Computed values

Mg2Nb2Ti in I4/mmm, No. 139, on the lattice of Mg2Hf2Ti by HSE06 => density of states within about 0.2 eV of the Fermi level 0.913 states/eV per atom